{"formula": "monoclinic HfO₂", "sg": "P2₁/c", "case": "point defect Rh_Hf, charge 0, spin 1/2, about C1 symmetry, nucleus: O with 3 Hf at 2.15 to 2.30 Å and 1 Rh at 2.17 Å, 2.17 Å from the atom with the most spin", "xc": "r²SCAN on HSE06 geometries", "remark": "in a test radical the isotropic part was over 25% off the all-electron value", "isotropic ¹⁷O hyperfine coupling a [MHz]": -7.22, "axial ¹⁷O hyperfine coupling b (A∥ = a + 2b) [MHz]": -2.65}
{"formula": "monoclinic ZrO2", "sg": "P21/c", "case": "Ti on Zr's site next to interstitial O, charge +1, spin 1/2, about C1 symmetry, nucleus: O with 2 Zr at 2.06 to 2.08 Å and 1 Ti at 2.10 Å, 3.2 Å from the atom with the most spin", "xc": "hybrid DFT (HSE06)", "isotropic ¹⁷O hyperfine coupling a [MHz]": -4.25, "axial ¹⁷O hyperfine coupling b (A∥ = a + 2b) [MHz]": -2.87, "net spin on the atom (in its Voronoi cell) [electrons]": 0.016, "net s spin on the atom (in its PAW sphere) [electrons]": 0.001, "net p spin on the atom (in its PAW sphere) [electrons]": 0.014}
{"formula": "sapphire (Al₂O₃)", "case": "La_Al–F_O complex, charge 0, spin 1/2, about C1 symmetry, nucleus: O with 4 Al at 1.87 to 2.01 Å, 2.01 Å from the atom with the most spin", "xc": "hybrid DFT (HSE06)", "remark": "this charge is never the stable one", "isotropic ¹⁷O hyperfine coupling a [MHz]": -45.7, "axial ¹⁷O hyperfine coupling b (A∥ = a + 2b) [MHz]": -4.43, "quadrupole coupling eQVzz/h of ¹⁷O [MHz]": 2.32, "field-gradient asymmetry η": 0.52, "net spin on the atom (in its Voronoi cell) [electrons]": 0.033, "net s spin on the atom (in its PAW sphere) [electrons]": 0.005}